Computed values

Formula & Symmetry & Case & Method & Formation energy [eV/atom] & experiment \\
\hline
CdI2-type platinic oxide & - & - & rev-vdW-DF2 & -0.6 & PtO2 (phase not stated): formation enthalpy = -134 kJ/mol, or -0.464 eV/atom (298 K) \\
Sc3NiAl3Si2 & P-62m & - & r²SCAN & -0.8 & - \\
PtSnTe & Pca21 & - & r²SCAN+rVV10 & -0.6 & - \\
Mg3PtAl3Ge2 & P-62m & - & r²SCAN & -0.5 & - \\
Sb2 Si1 Zn1 & No. 122 & no spin & r²SCAN+rVV10 & 0.0 & - \\
Ruddlesden-Popper Ba2ZrO4 & No. 139 & - & r²SCAN+rVV10 & -3.4 & - \\
Dy1 Mg5 Sb4 & No. 164 & - & r²SCAN & -0.6 & - \\
Ag1 Pd2 Se3 & No. 164 & - & r²SCAN+rVV10 & -0.3 & - \\
Li1 Rh1 Si1 & No. 129 & - & r²SCAN & -0.7 & - \\
hexagonal ZrO & P-62m & - & PBEsol & -2.8 & - \\
Hf2 Mo1 Tl1 & No. 123 & - & r²SCAN & -0.1 & - \\
LuIn3Al8Sb12 & P1 & - & HSEsol & -0.3 & - \\
Cs2Hg3Se4 & Ibam & - & r²SCAN+rVV10 & -0.8 & - \\
lanthanum nickel dicarbide (LaNiC2) & No. 38 & - & r²SCAN & -0.3 & - \\
Al2 Fe3 Si3 & No. 2 & - & r²SCAN+rVV10 & -0.3 & - \\
Ga1 Gd1 Ge1 & No. 156 & - & r²SCAN & -0.7 & - \\
Br6 Cu2 Tl3 & No. 139 & - & r²SCAN & -0.7 & - \\
As2 Li1 Tc3 & No. 12 & - & r²SCAN & -0.3 & - \\
Cu48 Mn1 Sn15 & No. 42 & - & r²SCAN & 0.0 & - \\
zirconium tungstate (ZrW2O8) & No. 164 & - & optB86b-vdW & -2.6 & - \\
rubidium hyperoxide (RbO2) & No. 71 & - & r²SCAN & -0.9 & RbO2 (I4/mmm): formation enthalpy = -66.7 kcal/mol (298 K) \\
1T-moly disulfide & No. 164 & - & optB86b-vdW & -0.7 & MoS2 (P63/mmc): formation enthalpy = -276.1 kJ/mol (single crystal, 298 K) \\
ordered Hf0.5Zr1.5S3 & No. 12 & - & r²SCAN+rVV10 & -1.9 & - \\
Mo1 O6 Sc2 & No. 150 & - & r²SCAN & -3.1 & - \\